Computed values

the reaction AlBr3* → AlBr2* + Br* on Mo(321) by optB88-vdW//rev-vdW-DF2 (remark: the same calculation in rev-vdW-DF2 missed its lab check; no saddle, as the path falls straight to the products; a reactant or product has no intact minimum; further bonds break past the saddle) => energy of the proposed path's top relative to the gas-phase reactant -3.34 eV
reaction Zn(Me-amd)(C2H5)* → Zn(Me-amd)* + C2H5* on Ru(0001), Me-amd: N,N'-dimethylacetamidinate by RPBE//rev-vdW-DF2 (remark: no saddle, as the path falls straight to the products; a reactant or product has no intact minimum) => energy of the proposed path's top relative to the gas-phase reactant -0.27 eV